Calculated properties

Within r2SCAN, a substitutional fluorine impurity at the oxygen site (next to 2 Zr) in TaZr2Ba3O9 (P-3m1) (1 of 18 replaced) is found to have a lattice constant a of 5.902 Å, a lattice constant c of 7.240 Å, a mean distance from the doped site to its 2 nearest neighbours of 2.247 Å and a change in volume per atom of 0.656 %.
Within r²SCAN+rVV10, a substitutional tin impurity at the tantalum site in 1T-tantalum(IV) sulfide (1 of 18 replaced) is found to have a substitution energy of 2.56 eV.
gamma titanium aluminide was studied in HSE06, where its density of states within about 0.4 eV of the Fermi level equals 0.605 states/eV per atom.
Within rVV10+U, the (10-10) surface of α-UO3 (P-3m1) (13.0 Å film) is found to have an electron affinity of 5.80 eV.
Within HSE06, neutral interstitial hydrogen in GaBaNaF6 (P312) (simulation box of 27 atoms) is found to have a largest shift of a host atom of 0.060 Å.
GaAg3Pd4 (100) (I4/mmm) (d_slab = 8.3 Å) was studied in r2SCAN, where its mean distance to the nearest neighbour equals 2.644 Å, its distance between the film's outermost nuclei equals 7.070 Å and its shortest distance between two atoms equals 2.520 Å.
PdTeI (001) (P4_2/mmc) (d_slab = 11.2 Å) was studied in HSE06, where its ionization energy equals 5.80 eV.
SnInI3 (110) (C2/m) (d_slab = 8.6 Å) was studied in PBEsol, where its electron affinity equals 3.56 eV.
Within PBEsol, Mo2W2Ta (0001) (R-3m) (d_slab = 13.7 Å) is found to have a calculated band gap of 0.00 eV.
A substitutional tantalum impurity at the scandium site (site 3 of 3) in Zn4Sc5Mg (P4/mmm) (1 of 20 replaced) was studied in PBEsol, where its substitution energy equals 1.45 eV.
Within OFR2, PdPtSe3S (Cm) (remark: doubtful: it includes the strain energy of another functional's geometry) is found to have an energy of mixing from PtPdS4 and PtPdSe4 in the C2/m structure of 3.649 meV/atom.
Within PBEsol, iron(III) oxide (10-11) (R-3c) (d_slab = 7.8 Å) is found to have a net moment of 0.79 μB/atom.
Within r2SCAN, neutral interstitial carbon in CoFeTi2Sb2 (I-42d) (simulation box of 24 atoms) is found to have a density of states within about 0.4 eV of the Fermi level of 0.258 states/eV per atom, a net spin moment of the cell of 0.000 μB and a largest spin moment on one atom of 0.272 μB.
The neutral scandium self-interstitial in ScMgSe2 (P-3m1) (simulation box of 36 atoms) was studied in r2SCAN, where its density of states within about 0.4 eV of the Fermi level equals 0.418 states/eV per atom.
Within HSE06, CaSrSi (110) (F-43m) (d_slab = 12.9 Å) is found to have a calculated band gap of 0.66 eV.
A substitutional iodine impurity at the sulfur site (site 3 of 3) in hexagonal gallium sesquisulfide (P6_1) (1 of 18 replaced) was studied in LDA (remark: doubtful: it includes the strain energy of another functional's geometry), where its substitution energy equals 1.45 eV.